Computed values

We ran HSE06+D3(BJ) on the point defect I(Te) in trigonal InGa₃TeSe₃ [No. 156] (1 in 4) (remark: doubtful: it includes the strain energy of another functional's geometry) and found that its substitution energy is 0.78 eV. When monoclinic SrRuPb₂O₆ [No. 14] is calculated with HSE06 (remark: doubtful: it includes the strain energy of another functional's geometry), the energy of formation is -1.32 eV/atom. When a neutral Sr vacancy (next to 6 Cu, 1 Ga and 6 Sr) in Sr4Cu3Ga [Pmm2] (32-atom cell) is calculated with r2SCAN, the mean outward shift of the defect site's first shell of neighbours is -0.034 Å and the largest shift of a host atom is 0.386 Å. When the point defect Ta(Sn)× in tetragonal Ta₃Sn [No. 123] (32-atom cell, Ta-rich) is calculated with HSE06 (remark: doubtful: it includes the strain energy of another functional's geometry), the defect formation energy is -0.07 eV. When tetragonal NaMg₂AlSe₄ [No. 121] is calculated with HSE06, the volume is 26.4 Å³/atom. When the point defect Sb(V) in trigonal VPt₂S₆ [No. 164] (1 in 4) is calculated with rVV10, the substitution energy is 1.83 eV. When the point defect Vac(Cd)× (site 3 of 7) in trigonal Cd₇ZnS₅Se₃ [No. 156] (48-atom cell) is calculated with PBEsol (remark: doubtful: the moment doesn't fit the electron count, so bands are partly filled on this k-mesh), the net spin moment of the cell is 0.690 μB and the largest spin moment on one atom is 0.100 μB. When the point defect Hᵢ× in tetragonal Ca₈PdAu₅ [No. 82] (28-atom cell) is calculated with PBEsol, the density of states within about 0.4 eV of the Fermi level is 0.496 states/eV per atom. When HgSn3SbP [P21/m] is calculated with SevenNet-l3i5 (machine-learned potential), the energy of formation is 0.06 eV/atom. When the point defect Y(Sr) in tetragonal BaSr₂Ca₃ [No. 123] (1 in 8) is calculated with PBEsol, the substitution energy is 0.45 eV. When the point defect Pt(Se)× (site 3 of 4) in a sheet of Hf₂PtSe₄Te₂ (27-atom cell) is calculated with HSE06, the ionization energy is 5.21 eV. When monoclinic H₂V₂O₅ [No. 12] is calculated with GAM, the density of states within about 0.2 eV of the Fermi level is 0.333 states/eV per atom, the spin polarisation near the Fermi level is 100 % and the largest spin moment on one atom is 1.123 μB. We ran DD-RSH-CAM on As substituting for C in BaNCOI [Pnma] (1 in 8) (remark: doubtful) and found that its computed widest gap near the Fermi level is 3.150 eV. When a neutral Sc-on-La antisite in La3Y3ScSe8 [R-3m] (30-atom cell, from the pure elements) is calculated with WC (remark: doubtful: it includes the strain energy of another functional's geometry), the defect formation energy is 1.20 eV. When ScTi4In5 [P4/mmm] is calculated with r2SCAN+D3(BJ) (remark: doubtful), the net moment is 0.14 μB/atom. When a neutral Cd vacancy in CdInGaO4 [Cm] (28-atom cell) is calculated with r2SCAN, the net spin moment of the cell is 2 μB and the largest spin moment on one atom is 0.372 μB.